First-principles data

4H-SiC (space group P6₃mc) with 1.56% of the C atoms replaced by Tl (7.6×10²⁰ cm⁻³), periodic array of neutral dopants, site beside 4 Si (hexagonal), at the undoped r2SCAN lattice, site symmetry 3m, no spin-orbit coupling by LAK on r2SCAN geometries (remark: not checked against measurements; another form is close in energy, and other methods may prefer it) => calculated second-lowest minority-spin in-gap impurity band, mean energy above the VBM 1.97 eV, calculated bottom of the second-lowest minority-spin impurity band in the gap above the valence band edge 1.70 eV, calculated upper edge of the second-lowest minority-spin in-gap impurity band relative to the VBM 2.19 eV, filling of the second-lowest minority-spin impurity band in the gap 50 %, Tl character of the second-lowest minority-spin in-gap impurity band 32 %, fraction of the second-lowest minority-spin in-gap impurity band localized on the neighbors of Tl 27 %